DFT results

Crystal  Symmetry  Functional  Result
HfNF  R-3m  GGA-PBEsol  formation energy -2.6 eV/atom
trigonal BaCa$_2$Mg$_6$Sb$_6$  P-31m  HSE  theoretical band gap 1.4 eV